{"compound": "monoclinic Pb2MnReO6", "space_group": "#12", "method": "r2SCAN+U", "mass per unit volume [g/cm^3]": 9.57}
{"compound": "orthorhombic LuCoIr2B2", "space_group": "#65", "method": "r²SCAN", "theoretical E_g^SOC [eV]": 0.00}
{"compound": "YZrPd2", "space_group": "P4/mmm", "method": "r²SCAN", "first-neighbor distance r(Zr–Pd) [angstrom]": 2.83, "first-neighbor distance r(Y–Pd) [angstrom]": 3.13}
{"compound": "tetragonal HoAu2", "space_group": "#139", "method": "r²SCAN", "remark": "metallic, and in good metals electrons carry most of the heat", "κ_e (Wiedemann–Franz, 300 K) [W/(m K)]": 74, "Pugh ratio (K/G)": 2.65, "longitudinal wave velocity [km/s]": 3.36, "transverse elastic wave velocity v_t [km/s]": 1.68, "Debye-averaged speed of sound [km/s]": 1.89, "Debye temp. [K]": 206, "minimum lattice contribution to the thermal conductivity [W/(m K)]": 0.50}
{"compound": "monoclinic Mg2Pd2Zn3", "space_group": "#12", "method": "r²SCAN", "C46 [GPa]": -12.5}
{"compound": "La2YMgN", "space_group": "P4/mmm", "method": "r2SCAN+rVV10", "absolute value of eQV_zz/h at the nitrogen nucleus [MHz]": 0.190, "maximum nitrogen nuclear quadrupole resonance (NQR) frequency [MHz]": 0.142}
{"compound": "triclinic NaMg2(SO3)2(OH)·H2O", "space_group": "#2", "method": "r2SCAN+rVV10", "C45 [GPa]": 2.0, "C46 [GPa]": 2.0, "C56 [GPa]": -10.5}
{"compound": "Sr5Ge2Sb", "space_group": "I4/mcm", "method": "r²SCAN", "C11 [GPa]": 74.5, "C12 [GPa]": 17.0, "C13 [GPa]": 20.1, "C33 [GPa]": 51.6, "C44 [GPa]": 28.0, "C66 [GPa]": 29.5}
{"compound": "rhombohedral LaAuAl4Ge2", "space_group": "#166", "method": "r²SCAN", "abs. cross section per particle volume (small sphere in water, 400–700 nm) [μm²/μm³]": 11, "abs. cross section per particle volume (small sphere in water, 700–1350 nm) [μm²/μm³]": 5.2}
{"compound": "orthorhombic PdCu5", "space_group": "#38", "method": "r²SCAN", "main component V_zz of the EFG tensor at Pd [×10²¹ V/m²]": -3.92, "EFG asymmetry parameter η at the Pd site": 0.34, "absolute value of eQV_zz/h at the palladium nucleus [MHz]": 62.6, "maximum palladium nuclear quadrupole resonance (NQR) frequency [MHz]": 18.4}
{"compound": "orthorhombic SrAlH5", "space_group": "#57", "method": "r²SCAN", "r2SCAN E_g w/o SOC [eV]": 3.40}
{"compound": "rhombohedral MgHf2ZrIr4", "space_group": "#166", "method": "r²SCAN", "unscreened free-electron (Drude) plasma energy [eV]": 4.87, "lowest bare plasma energy over all polarisations [eV]": 4.69, "position of the lowest plasmon resonance [eV]": 14.89, "solar absorptance of an opaque sample [%]": 47, "fraction of daylight transmitted by a 10-nm-thick film [%]": 38, "energy width ΔE of the hyperbolic window [eV]": 0.00}
{"compound": "Ba4Ge2Bi5", "space_group": "P2/m", "method": "r2SCAN+rVV10", "average Bader volume of Ba [Å^3]": 29.7, "average Bader volume of Ge [Å^3]": 30.5, "average Bader volume of Bi [Å^3]": 42.1}
{"compound": "cubic Rh2Si", "space_group": "#225", "method": "HSE", "theoretical band gap E_g [eV]": 0.00}
{"compound": "cubic MgSn3", "space_group": "#221", "method": "r²SCAN", "ε_2 at 3 eV excluding the intraband (Drude) term": 10, "ε_2 at 5 eV excluding the intraband (Drude) term": 1.7}
{"compound": "orthorhombic C10H12AgF4N2NbO3", "space_group": "#67", "method": "HSE", "theoretical minimum direct band gap [eV]": 3.39, "theoretical E_g^SOC [eV]": 3.16}
{"compound": "tetragonal Cr3FeAl2", "space_group": "#99", "method": "r²SCAN", "L* value": 77, "CIE 1976 a* coordinate": 2, "CIELAB b* (+ yellow, − blue)": 1, "chroma C*": 2}
{"compound": "monoclinic Ba2LaRuO6", "space_group": "#12", "method": "r²SCAN", "absolute value of eQV_zz/h at the lanthanum nucleus [MHz]": 12.7, "maximum lanthanum nuclear quadrupole resonance (NQR) frequency [MHz]": 2.48, "main component V_zz of the EFG tensor at Ru [×10²¹ V/m²]": 0.29, "EFG asymmetry parameter η at the Ru site": 0.30, "absolute value of eQV_zz/h at the ruthenium nucleus [MHz]": 3.24, "maximum ruthenium nuclear quadrupole resonance (NQR) frequency [MHz]": 0.956}
{"compound": "monoclinic KSi2O4(OH)", "space_group": "#12", "method": "r²SCAN", "C11 [GPa]": 73.6, "C12 [GPa]": 16.1, "C13 [GPa]": 13.8, "C22 [GPa]": 64.6, "C23 [GPa]": 26.8, "C33 [GPa]": 55.4}
{"compound": "rhombohedral CsK2CeI6", "space_group": "#146", "method": "r2SCAN+U", "ΔE_hull [meV atom⁻¹]": 34, "mass per unit volume [g/cm^3]": 3.49}
{"compound": "orthorhombic CsCdPdF5", "space_group": "#74", "method": "r2SCAN shifted to the HSE06 gap", "index of refraction for a-polarized light (589 nm)": 1.59, "index of refraction for b-polarized light (589 nm)": 1.63, "refractive index n in the crystallographic c direction at λ = 589 nm": 1.63}
{"compound": "TaAu4", "space_group": "I4/mmm", "method": "r²SCAN", "E_f [eV per atom]": -0.06}
{"compound": "PoSeS", "space_group": "P21/m", "method": "r2SCAN+rVV10", "hole effective mass at 4° from [10−1] [m_0]": 0.54, "hole effective mass at 4° from [101] [m_0]": 0.66, "hole effective mass along b [m_0]": 0.72}
{"compound": "cubic NiMn2Se4", "space_group": "#227", "method": "HSE", "theoretical band gap E_g [eV]": 0.00}
{"compound": "KAg2CrCl6", "space_group": "R3", "method": "r2SCAN+U+rVV10", "E_f [eV per atom]": -1.23}
{"compound": "orthorhombic ScRhGe", "space_group": "#46", "method": "r²SCAN", "theoretical band gap E_g [eV]": 0.00}
{"compound": "tetragonal Y5IrIn4", "space_group": "#123", "method": "r²SCAN", "resistivity–mean free path product along the worst axis [×10⁻¹⁶ Ω m²]": 38.1, "spin polarisation of the current [%]": -3}
{"compound": "Rb2SrPuO6", "space_group": "Fm-3m", "method": "HSE", "theoretical band gap E_g [eV]": 2.53}
{"compound": "orthorhombic K5(PO4)F2", "space_group": "#38", "method": "r2SCAN shifted to the HSE06 gap", "refractive index n (λ → ∞)": 1.48, "high-frequency dielectric constant": 2.19, "refractive index at a wavelength of 589 nm": 1.49, "birefringence in the long-wavelength limit": 0.004, "Δn at 589 nm": 0.005, "reciprocal dispersive power": 75}
{"compound": "Co21B6Sb2", "space_group": "Fm-3m", "method": "r²SCAN", "abs. cross section per particle volume (small sphere in water, 400–700 nm) [μm²/μm³]": 14, "abs. cross section per particle volume (small sphere in water, 700–1350 nm) [μm²/μm³]": 4.7}
{"compound": "tetragonal Sc3Co2In", "space_group": "#123", "method": "r²SCAN", "C11 [GPa]": 166, "C12 [GPa]": 41.9, "C13 [GPa]": 63.2, "C33 [GPa]": 137, "C44 [GPa]": 69.5, "C66 [GPa]": 65.9}
{"compound": "monoclinic Tl2SnCl2F4", "space_group": "#12", "method": "r2SCAN+rVV10", "electron DOS effective mass [m_0]": 0.86, "effective density of states at the conduction band edge at room temperature [cm⁻³]": 2e+19, "energy separation to the next conduction band [eV]": 1.49, "effective hole mass [m_0]": 1.9, "density-of-states mass m_d* for holes [m_0]": 5.1, "hole effective density of states (Nv) at room temperature [cm⁻³]": 2.9e+20}